DFT results

With HSE06, we obtain for a thin (001)-oriented layer of CaZnSn (~8 Å thick, indexed on the ordered crystal's axes) (remark: doubtful: this k-mesh is coarse for a metal) a work function of 2.59 eV.

With r2SCAN, we obtain for Cd2TaNbO7 [Cm] a mean electron mass of 0.72 m_e.

With vdW-DF3-opt1, we obtain for Zr substituting for Sc in YScAl4 [F-43m] (1 in 8) (remark: doubtful: it includes the strain energy of another functional's geometry) a substitution energy of -0.12 eV.

With WC, we obtain for the Cs4TeHI (100) surface [I4mm] (14.1-Å-thick slab) an electron affinity of 0.82 eV.

Calculations on a (001)-oriented surface of copper(II) tantalate (CuTa2O6) [P-1] (5.9-Å-thick slab) with MACE-MPA-0 (machine-learned potential) (remark: not the ground state) yield a surface energy of 1.15 J/m2.

Calculations on Ni2Mo3O8 [P63mc] with LDA yield a calculated gap between filled and empty levels of 0.000 eV.

Calculations on the (001) surface of La5YIn6 [Immm] (8.2 Å film) with MS-PBEl yield a work function of 2.98 eV.

Calculations on Al7GaN4P4 [P1] with PBEsol+D3(BJ) (remark: doubtful: it includes the strain energy of another functional's geometry) yield an energy of mixing from Ga2NP and Al2NP in the Cm structure of 17.72 meV/atom.

With HSE06, we obtain for substitutional P on the O site in LuSb2O4Cl [P4/mmm] (substituted fraction x = 1/16) a net spin moment of the cell of 1 μB and a largest spin moment on one atom of 0.328 μB.

Calculations on neutral antisite Ag on the Ir sublattice in IrCo3Ag3Cu [P-4m2] (32-atom simulation cell) with LDA yield a density of states within about 0.4 eV of the Fermi level of 1.075 states/eV per atom, a spin polarisation near the Fermi level of -60.99 %, a net spin moment of the cell of 21.54 μB and a largest spin moment on one atom of 1.670 μB.

Calculations on Co3PtNi2 [P3m1] with HSE06 yield a calculated band gap of 0.00 eV.

Calculations on the BaNi2Si (11-20) surface [P63/mmc] (10.0-Å-thick slab) with HSE06 yield a calculated band gap of 0.00 eV.

Calculations on Pt5Ag4 [I4/mmm] with r2SCAN yield a density of states within about 0.2 eV of the Fermi level of 0.527 states/eV per atom.

With PBE0, we obtain for a neutral O interstitial in KIBr6 [P-1] (24-atom cell) a calculated widest gap near the Fermi level of 3.496 eV and a calculated gap between filled and empty levels of 3.496 eV.

With LDA, we obtain for substitutional Ga on the Al site (next to 6 Al, 4 Ni and 4 Ru) in RuRhNiAl3 [P4mm] (substituted fraction x = 1/12) a density of states within about 0.4 eV of the Fermi level of 0.330 states/eV per atom.

With r2SCAN, we obtain for substitutional Cd on the Au site (site 1 of 3) in Ba4SrAu5 [P4/mmm] (doped with 20% cadmium) a density of states within about 0.4 eV of the Fermi level of 0.735 states/eV per atom.

Calculations on the Y2PbTe4 (001) surface [C2/m] (6.8-Å-thick slab) with PBEsol yield an ionization energy of 5.48 eV.

Experimentally, CeCoGe3 (I4mm) has a band gap of 0 eV (BaNiSn3 type, a metal, no gap). Calculations on CeCoGe3 [I4mm] with HSE06 yield a calculated band gap of 0.00 eV.

Calculations on substitutional Co on the Cr site in Na2ScCrO4 [P2/m] (substituted fraction x = 1/4) with r2SCAN+rVV10 yield a net spin moment of the cell of 13 μB and a largest spin moment on one atom of 3.057 μB.

With HISS, we obtain for a 2D slab of Sn3S5Se [P31m] (1-layer) a mean electron mass of 0.34 m_e.

Calculations on the MgLuAlO4 (11-20) surface [R3m] (8.4-Å-thick slab) with HSE06 yield a mean distance to the nearest neighbour of 1.906 Å, a distance between the film's outermost nuclei of 6.929 Å and a shortest distance between two atoms of 1.743 Å.

Calculations on substitutional Cr on the Pb site (6-fold site) in minium (lead tetroxide) (substituted fraction x = 1/12) with HSE06 yield a calculated gap between filled and empty levels of 1.456 eV, a net spin moment of the cell of 2 μB and a largest spin moment on one atom of 2.079 μB.

With HSE06, we obtain for a thin (010)-oriented layer of BaRh2In5 (~8 Å thick, indexed on the ordered crystal's axes, outermost In replaced by Mg) (remark: doubtful) a density of states within about 0.2 eV of the Fermi level of 0.496 states/eV per atom.

Calculations on TiNi3Ge2 [P63/mmc] with HSE12 yield a density of states within about 0.4 eV of the Fermi level of 0.427 states/eV per atom.

With HSE06, we obtain for the Sc4CoCu3 (110) surface [P4/mmm] (11.2-Å-thick slab) a calculated band gap of 0.00 eV.

Calculations on InGa2AsSb2 [Cm] with r2SCAN yield a calculated band gap of 0.00 eV.

With r2SCAN+rVV10, we obtain for Sc2In2GaN5 [Immm] (remark: doubtful) a hole mass (harmonic mean over directions) of 0.494 m_e.

With HSE06, we obtain for the CoPt3 (110) surface [Pmmm] (4.4-Å-thick slab) (remark: doubtful: it includes the strain energy of another functional's geometry) a surface energy of 1.59 J/m2.

With HSE06, we obtain for the (11-20) surface of PbSnSe2 [R-3m] (10.6 Å film) (remark: doubtful: it includes the strain energy of another functional's geometry) a surface energy of 0.39 J/m2.

Calculations on Cu3AgHg2Si2Se4Te4 [C2] with HSE06 yield a calculated band gap of 1.00 eV.

Calculations on neutral antisite Ru on the Ge sublattice (site 1 of 2) in BaLaRu2Ge2 [P4mm] (24-atom simulation cell) with HSE06 (remark: doubtful: the average over energy may be far from the value at the Fermi level itself, and can even change the other way) yield a density of states within about 0.4 eV of the Fermi level of 0.452 states/eV per atom.

With MACE-MPA-0 (machine-learned potential), we obtain for a neutral Zn-site vacancy (site 2 of 3) in CaMg2Zn9 [C2/m] (36-atom cell, μ_i = μ_i(pure element)) a defect formation energy of 0.46 eV.